Ti2Sb2TeSe in Imm2; PET-OMat-S (machine-learned potential) (remark: without LO-TO splitting); highest zone-center phonon frequency 272 cm-1